## rhombohedral Co3Te8 (space group R-3, no. 148)
r²SCAN+rVV10 results
elastic shear modulus: 48 GPa
elastic modulus: 115 GPa

## monoclinic CdAlSiAs3 (space group Cm, no. 8)
r²SCAN+rVV10 results
elastic shear modulus: 36 GPa
elastic modulus: 93 GPa

## rhombohedral YAlF6 (space group R-3, no. 148)
r2SCAN results
elastic shear modulus: 26 GPa
elastic modulus: 44 GPa

## RbTlCdSe3 (space group C2)
r²SCAN+rVV10 results
elastic shear modulus: 10 GPa
elastic modulus: 26 GPa

## NaReN2 (space group P63/mmc)
r2SCAN results
elastic shear modulus: 128 GPa
elastic modulus: 315 GPa

## tetragonal SrNd2B15H2 (space group I4/mmm, no. 139)
r2SCAN results
elastic shear modulus: 84 GPa
elastic modulus: 211 GPa

## monoclinic NaCaIn4N4 (space group P2/m, no. 10)
r²SCAN+rVV10 results
elastic shear modulus: 46 GPa
elastic modulus: 119 GPa

## HBO2 (space group P21)
r2SCAN results
elastic shear modulus: 81 GPa
elastic modulus: 182 GPa

## La2ScO3 (space group Immm)
PBEsol results
elastic shear modulus: 70 GPa
elastic modulus: 179 GPa

## YPt3O6 (space group Cmmm)
PBEsol results
elastic shear modulus: 62 GPa
elastic modulus: 169 GPa

## monoclinic LiPdCrO4 (space group P2/m, no. 10)
r²SCAN+U results
elastic shear modulus: 50 GPa
elastic modulus: 128 GPa

## α-aluminum trifluoride
r2SCAN results
elastic shear modulus: 70 GPa
elastic modulus: 140 GPa

## Ti4GeN3 (space group P63/mmc)
r2SCAN results
elastic shear modulus: 141 GPa
elastic modulus: 350 GPa

## Zr2MoC3 (space group Immm)
r2SCAN results
elastic shear modulus: 185 GPa
elastic modulus: 451 GPa

## tetragonal Mg5Al16O3 (space group I4mm, no. 107)
r2SCAN results
elastic shear modulus: 44 GPa
elastic modulus: 109 GPa

## monoclinic Mg2TaN3 (space group C2/m, no. 12)
r2SCAN results
elastic shear modulus: 149 GPa
elastic modulus: 358 GPa